Simulation summary

Within PET-OMat-S (machine-learned potential), the V_N (q = 0) defect in B1 zirconium(III) nitride (N-rich limit, 32-atom supercell) is found to have an E_f of 3.33 eV. Within BLYP, the Sn_Cd (q = 0) defect in cadmium metastannate (R32, No. 155) (30-atom cell, μ_i = μ_i(pure element)) (remark: doubtful: it includes the strain energy of another functional's geometry) is found to have an E_f of 0.78 eV. Within r2SCAN, the V_Ti (q = 0) defect in TaTiCN (P4/mmm, No. 123) (32-atom cell, μ_i = μ_i(pure element)) is found to have an E_f of 4.20 eV. Within PBE, the V_P (q = 0) defect (3-fold site) in MoNiP (P-62m, No. 189) (27-atom cell, μ_i = μ_i(pure element)) (remark: doubtful: it includes the strain energy of another functional's geometry) is found to have an E_f of 2.64 eV.